First-principles data

r²SCAN gives Ce2Y2O7 [Fd-3m] a shear modulus of 65 GPa and a Young's modulus of 170 GPa.

r²SCAN predicts that G-phase Al16Co7Zr6 has a shear modulus of 101 GPa and a Young's modulus of 244 GPa.

r²SCAN gives the Co-Ni compound Co8Ni [I4/mmm] a shear modulus of 103 GPa and a Young's modulus of 265 GPa.

r²SCAN predicts that the Ti-Ta-Mo compound TiTa2Mo [Immm] has a shear modulus of 73 GPa and a Young's modulus of 194 GPa.

r2SCAN+rVV10 gives Mg8HgZn3Te12 (magnesium mercury zinc telluride) [P1] a shear modulus of 15 GPa and a Young's modulus of 41 GPa.

r²SCAN gives Zn2Sn3O8 (zinc tin oxide) [C2/m] a shear modulus of 54 GPa and a Young's modulus of 144 GPa.

r²SCAN predicts that Mg6HfO8 (magnesium hafnium oxide) [Fm-3m] has a shear modulus of 100 GPa and a Young's modulus of 241 GPa.

r²SCAN gives the Mg-Pd-Ga compound MgPd14Ga [P4/mmm] a shear modulus of 46 GPa and a Young's modulus of 127 GPa.

r²SCAN predicts that HfP4O12 [Pbcn] has a shear modulus of 18 GPa and a Young's modulus of 36 GPa.

GGA-PBEsol gives Zn26GaS27 (zinc gallium sulfide) [F-43m] a shear modulus of 30 GPa and a Young's modulus of 80 GPa.

r²SCAN gives Mn5PdS8 [F-43m] a shear modulus of 21 GPa and a Young's modulus of 58 GPa.

r²SCAN gives the Sc-Zr-Ni compound ScZr2Ni [Cmcm] a shear modulus of 37 GPa and a Young's modulus of 98 GPa.

r2SCAN+rVV10 gives Na3SnSb3 (sodium tin antimonide) [P2_1/c] a shear modulus of 6 GPa and a Young's modulus of 16 GPa.

r2SCAN+rVV10 predicts that Cu2ZnSnTeSe3 [P1] has a shear modulus of 26 GPa and a Young's modulus of 68 GPa.

r2SCAN+rVV10 gives half-Heusler NiYSb a shear modulus of 63 GPa and a Young's modulus of 157 GPa.

r²SCAN gives MnFe2Ge3 (manganese iron germanide) [Cmmm] a shear modulus of 73 GPa and a Young's modulus of 178 GPa.

r²SCAN predicts that Ba3CrO6 (barium chromium oxide) [Cmc2_1] has a shear modulus of 16 GPa and a Young's modulus of 41 GPa.

r²SCAN gives Ge3P4 [P-43m] a shear modulus of 48 GPa and a Young's modulus of 116 GPa.

r²SCAN predicts that Mg4Au3Ge [P4/mmm] has a shear modulus of 25 GPa and a Young's modulus of 68 GPa.

r2SCAN+rVV10 predicts that Cs2BaCl4 (cesium barium chloride) [I-42d] has a shear modulus of 10 GPa and a Young's modulus of 27 GPa.

r2SCAN+rVV10 gives the Sc-Ru compound ScRu2 [P6_3/mmc] a shear modulus of 55 GPa and a Young's modulus of 152 GPa.

r²SCAN gives the Ti-Ru compound Ti5Ru [P4/mmm] a shear modulus of 61 GPa and a Young's modulus of 159 GPa.

r²SCAN gives ZrNb2Tc [Immm] a shear modulus of 72 GPa and a Young's modulus of 190 GPa.

r²SCAN predicts that CuAsSe [Pbcn] has a shear modulus of 29 GPa and a Young's modulus of 75 GPa.

r²SCAN gives the Mg-Zr compound Mg4Zr [I4/mmm] a shear modulus of 33 GPa and a Young's modulus of 81 GPa.

r²SCAN predicts that β-beryllia has a shear modulus of 140 GPa and a Young's modulus of 344 GPa. When BeO (bromellite, P63mc) is measured, the shear modulus is 161.8 GPa (ultrasonic). When BeO (hexagonal, P63mc) is measured, the Young's modulus is 386 GPa (293 K).

GGA-PBEsol predicts that GdDyC4 (gadolinium dysprosium carbide) [Cmmm] has a shear modulus of 45 GPa and a Young's modulus of 120 GPa.

r²SCAN gives Nb5Ge3B [P6_3/mcm] a shear modulus of 120 GPa and a Young's modulus of 299 GPa.

r2SCAN+rVV10 gives K8Pb3CdCl16 (potassium lead cadmium chloride) [C2/m] a shear modulus of 10 GPa and a Young's modulus of 25 GPa.

r2SCAN+rVV10 predicts that the La-Ni-Ga compound LaNiGa [P2_1/c] has a shear modulus of 26 GPa and a Young's modulus of 69 GPa.

r²SCAN predicts that the Mg-Au compound Mg2Au3 [I4/mmm] has a shear modulus of 30 GPa and a Young's modulus of 82 GPa.

r²SCAN gives TiV2Mo [Immm] a shear modulus of 63 GPa and a Young's modulus of 167 GPa.